Fe substituting for Ga at the As core of the full 60° dislocation in GaAs [F-43m, no. 216] (Burgers vector 1/2⟨110⟩, line along ⟨110⟩, glide plane (111), core structure: glide set, with a 5/7 ring and a single period, one defect per 16.0 Å of line) was studied in r2SCAN (remark: not checked against measurements), where its (0/-1) transition level above the bulk valence band maximum for the defect in bulk material equals 0.48 eV. Within harmonic transition-state theory on rev-vdW-DF2, the reaction Al(N(CH3)2)(Cp)* → Al(Cp)* + N(CH3)2* on Al-terminated NiAl(100) (remark: this method missed its lab check on barriers; an adsorbate's ring lies on the surface, and has nearly left its metal) is found to have a log10(k1/s⁻¹), forward step, T = 200 °C of 1.9, a log10(k1/s⁻¹), forward step, T = 300 °C of 3.9, a log10(k1/s⁻¹), forward step, T = 400 °C of 5.3 and a common logarithm of the rate constant of the back reaction in s⁻¹ per site, at 300 °C and unit coverages of 4.6. gaseous InH2(OMe) (name: dihydrido(methoxo)indium) was studied in binary-encounter-Bethe (BEB) theory on G0W0 levels//ωB97X-D3(BJ) (remark: not checked against measurements), where its electron-impact total ionization cross section (TICS) at 70 eV equals 10.2 Å², its electron-impact total ionization cross section (TICS) at 100 eV equals 10.1 Å², its electron-impact total ionization cross section (TICS) at 200 eV equals 8.33 Å², its electron-impact total ionization cross section (TICS) at 500 eV equals 5.12 Å² and its electron-impact total ionization cross section (TICS) at 1000 eV equals 3.18 Å². Within HISS, the hydrogen–niobium complex (H_i–Nb_Hf) in monoclinic HfO2 [P21/c, no. 14] (net spin moment: 1 μB for charge +1, 0 μB for charge 0, metastable defect configuration for charge +1) (remark: a lower electronic state was found; one vibration describes it poorly; such barriers missed their lab check, and real ones can be far lower) is found to have a classical electron trapping barrier from configuration-coordinate potential energy curves, defect charge +1 before capture of 0.00 eV and a Marcus barrier height for electron trapping at the defect with charge +1 of 0.03 eV. molybdenum interfacial diffusion at the coincidence-lattice interface of Rh(111) against Al-terminated Al2O3(0001) in its α phase (3:1 coincidence cell, rotation angle 30°, Al2O3 strained by -2.2% and -2.2%) was studied in r2SCAN (remark: this method missed its lab check; an idealized interface; the cell's two interfaces act on each other across the thin layer), where its ΔE_sub of Mo relative to the most stable Mo state there equals 0.00 eV and its excess energy of the Mo_Rh–V_Rh defect complex over the most favorable Mo state there equals 0.78 eV. Within RPBE//r2SCAN+rVV10, the etch step (*Ge)2(*SiCl)SiCl + Cl(g) → (*Ge)(*SiCl)SiCl2 + *Ge• (Cl• breaking the Si-Ge back bond, from the Si side; Ge in place of two of the site's Si neighbours) on (2×1)-reconstructed Si(100) carrying one Cl on every dimer atom (1.18 nm² slab cell) (remark: not checked against measurements; without the halogen atom's spin-orbit coupling) is found to have a ΔE_ads before reaction (negative if bound) of -0.13 eV. The V_Al–Ar complex in TiAl [P4/mmm, no. 123] (Ar coordinated by 4 Ti and 4 Al, vacancy formation energy included, Ar referenced to Ar gas and removed Al to elemental Al) was studied in PBEsol on rescaled r2SCAN geometries (remark: not checked against measurements; run without spin, though r2SCAN would give the crystal moments), where its energy of solution ΔE_sol (ZPE not included) equals 6.27 eV and its E_sol incl. r2SCAN ZPE equals 6.30 eV. Within HSE06, the yttrium–phosphorus complex (Y_Ge–P_Ge) in alpha-quartz GeO2 (charge +1, spin 1/2, about C1 symmetry, nucleus: Ge with 4 O at 1.71 to 1.77 Å, 4.04 Å from the atom with the most spin) (remark: a lower, rearranged state exists) is found to have a ⁷³Ge quadrupolar coupling constant of 29.9 MHz, an asymmetry parameter η of 0.61, an integrated spin magnetization in the atom's Voronoi volume of 0.000 electrons and an atomic d spin population ρd (PAW sphere) of 0.001 electrons. Antimony substituting for nitrogen (Sb_N) in wurtzite AlN [P63mc, no. 186] (charge -1, spin 1/2, about Cs symmetry, nucleus: Al with 4 N at 1.86 to 1.93 Å and 1 Al at 2.63 Å, 2.63 Å from the atom with the most spin, mean of 2 alike) was studied in r2SCAN on HSE06 geometries, where its ²⁷Al quadrupolar coupling constant equals 3.10 MHz and its integrated spin magnetization in the atom's Voronoi volume equals 0.102 electrons. An S atom (bonded to H and C, and to Ta of the surface) of intact adsorbed BuSH on bare cubic TaN(100), distorted (coverage 0.65 per nm²) was studied in PBEsol ΔSCF on r2SCAN+rVV10 geometries (remark: its lab check passed, but had no case like this; the thin slab distorts; the surface is metastable, as it has a lower form; the slab is probably too thin, so it may be 0.4 eV off), where its S 2p3/2 core-level binding energy relative to EF (calibrated against one experimental peak) equals 164.39 eV. single gallium atom on free-standing monolayer 1H-MoS2 with O in place of both S atoms of one column was studied in HSE06+rVV10 on r2SCAN+rVV10 geometries (remark: not checked against measurements), where its trans-sheet penetration energy barrier measured from the as-landed position equals 4.58 eV. V_Sc-mediated Fe_Sc diffusion in cubic Sc2O3 [Ia-3, no. 206] (path: the lowest for long-range travel, charge -3) was studied in r2SCAN (remark: a rival form or path lies close; the supercell may bias an open shell's anisotropy; not checked against measurements), where its lowest slope of migration energy vs. tensile biaxial strain in the (001) plane among hop orientations equals -39 meV/%, its dE_m/dε for in-plane biaxial strain, (001) plane (ε > 0 in tension, max. over orientations) equals 128 meV/%, its lowest (signed) strain coefficient of the migration energy among orientations, under uniaxial tension along [110] equals -60 meV/% and its maximum strain derivative of the migration barrier over orientations, uniaxial stress along [110] (tensile strain positive) equals 94 meV/%. Within harmonic transition-state theory on rev-vdW-DF2, the reaction SiHCl3* → SiCl3* + H* on Si-terminated TaSi2(10-12) precovered with 7.9 Br per nm² (1.53 nm² cell) (remark: this method missed its lab check on clean surfaces' barriers; the surface itself rearranges; the layer has a lower arrangement that the search missed; the barrier may be too high, as the path starts above the reactants' lowest state; the layer rearranges into a higher form than its reference, and a lower one may exist; may include a further rebuilding of the surface; may be too fast, as any rise to the separated fragments isn't counted) is found to have a log10(k1/s⁻¹), forward step, T = 200 °C of -9.8, a log10(k1/s⁻¹), forward step, T = 300 °C of -5.9 and a log10(k1/s⁻¹), forward step, T = 400 °C of -3.2. Within harmonic transition-state theory on RPBE//rev-vdW-DF2, the SiH3CH3* → SiH2CH3* + H* step on IrSi(011) with Si termination, axes b < a < c, and 5.1 F per nm² preadsorbed (slab cell with a surface area of 1.57 nm²) (remark: any barrier to entering the layer is left out) is found to have a log10 γ (reaction probability per gas-phase collision with the surface, no blocking by the layer, 300 °C) of -6.2. Within HISS + transition-state theory with a kT/h prefactor, a near-interface Si dangling bond with three O back-bonds at SiO2/Si-strained Si0.75Ge0.25(110) (4.3 Å into the amorphous SiO2 from interface 2, total charge 0, reaction: Si-H + H′2 → Si-H′ + HH′) (remark: one path at one site in one model; the same calculation in HSE06 missed its lab check) is found to have a log10(kf/s⁻¹) with zero-point energy correction at 125 °C of -21.9, a log10(kf/s⁻¹) with zero-point energy correction at 400 °C of -7.4, a log10(k_reverse [s⁻¹]) at 125 °C, incl. ZPE of -20.6 and a log10(k_reverse [s⁻¹]) at 400 °C, incl. ZPE of -6.7. Within PBE0-D3(BJ)//ωB97X-D3(BJ), the gas-phase ion-pair formation e⁻ + Fe(dmbd)(CO)3 → Fe(CO)3⁻ + dmbd⁺ + e⁻ (dmbd: 2,3-dimethylbutadiene) (remark: not checked against measurements; the double hybrid and the other functionals disagree; a ground state's spin is unsure) is found to have a thermochemical reaction threshold ΔE(0 K) of 9.06 eV. Within r2SCAN+rVV10, the band of the bend of CH bonded to two C and Co (the 6th highest in wavenumber of 6 such; 4 modes per cell) at the reacting site after the step CoCp(CO)2 → Co(C5H5)(CO)* + CO* on Ir(111) with no preadsorbed species (1.0 nm² per periodic cell) (remark: not checked against measurements; the product may have lower forms) is found to have an IR intensity per cell from the dynamic dipole normal to the surface of 32 km/mol. Within ωB97M-V/SMD//B3LYP-D4, the oxidative attack of H2O2 on the Ga–As bond of the Ga(OH)2(H2O)–AsH2 cluster model of GaAs in water (6 more waters included explicitly, 1 mol dm⁻³ etchant, oxidation proceeds stepwise) (remark: this method missed its lab check; includes the metal's uptake of water; the metal may hold too few waters) is found to have a G(reactant complex) − G(separated reactants) at 25 °C of -8.7 kJ mol⁻¹, a Gibbs energy of the first transition state relative to the separated reactants (Ga-O forms, Ga-O breaks and 2 H transfers, 25 °C) of 40.8 kJ/mol, a relative free energy of the pre-cleavage intermediate carrying a new non-aqua ligand on the metal (25 °C, sum of isolated reactants set to zero) of -4.5 kJ mol⁻¹ and a ΔG of the product complex vs. separated reactants (25 °C) of -317.8 kJ mol⁻¹. Within CCSD(T) with measured sublimation enthalpies and rev-vdW-DF2's formation energy of the solid, the deposition of Ti5Si3(s) from 5 Ti(N(CH3)2)4(g) and 6 SiH3Cl(g) with release of 3 SiH2Cl2(g), 20 CH3NCH2(g) and 16 H2(g) is found to have an enthalpy change of the reaction at 298 K of 22.55 eV. *RuOF4 → *RuF4 + *O on Ru(0001) predosed with oxygen to 9.8 atoms nm⁻² (slab cell with a surface area of 1.02 nm²) was studied in harmonic transition-state theory on optB88-vdW//rev-vdW-DF2 (remark: the same calculation in rev-vdW-DF2 missed its lab check on clean surfaces' barriers; may be too fast, as any rise to the separated fragments isn't counted), where its log10 γ (reaction probability per gas-phase collision with the surface, no blocking by the layer, 300 °C) equals 0.0. The reaction Si-O + HBr → Si-Br + H-O of one molecule with one Si-O bond in borophosphosilicate glass with three B and two P to 14 Si (modelled as Si28B6P4O75) (at one 1.63 Å bond picked as typical, with the attacked Si bonded to 4 O, and the leaving O to 2 Si at an angle of 141° to the bond, with the molecule beside it, before it reacts) was studied in r2SCAN+rVV10 (remark: the glass is a bond-switching model), where its Si–O distance for the scissile bond (attacked to departing atom) equals 1.63 Å, its Si–Br_mol distance at the attacked Si equals 5.20 Å, its Br(molecule)–H(transferred) distance equals 1.44 Å and its interatomic distance between the departing O and the migrating H equals 3.37 Å. Within PBEsol on HSE06 geometries, an O vacancy with added H (charge +3; 0.5 Å into the amorphous HfO2 from the interface; nearest its centre are H at 0.0 Å, O at 1.0 Å and Si at 2.4 Å) in a stack of HfO2/Si(001) (remark: atoms' shifts narrowly missed their lab check; one small model of the interface; includes a wider rearrangement of the stack; atoms move off their sites; the passivant doesn't stay bonded at the defect) is found to have a defect-induced initial-state O 1s core-level shift for one atom 3.9 Å from the defect center of 0.46 eV, an initial-state Si 2p core-electron binding energy shift (ΔCEBE) induced by the defect on one atom lying 3.9 Å from its centre, the lower in value of 2 classes at that radius of 0.12 eV and a defect-induced chemical shift of the silicon 2p binding energy (initial state, one atom, higher-valued of 2 environments at 3.9 Å from the defect centre) of 0.27 eV. Within LC-ωPBE-D3(BJ)/SMD//B3LYP-D4, the aqueous cleavage of the Si-Si bond of SiH2-SiH2 in the ring SiH2(SiH2)5 (a cluster model of amorphous silicon) by HF (3 added explicit waters, c(etchant) = 1 mol/L, along the associative path) (remark: this method missed its lab check) is found to have an activation free energy at 25 °C (largest rise from the reactants or any earlier minimum) of 114.5 kJ mol⁻¹ and a log₁₀(k_TST/s⁻¹) per bond (25 °C, [etchant] = 1 M) of -7.3. Within r2SCAN, C diffusion along the Σ19 (116)[1-10] symmetric tilt grain boundary in bcc Mo (remark: this method missed its lab check) is found to have a segregation energy referenced to the solute's lowest-energy site in bulk Mo (negative values favor segregation) of -2.51 eV.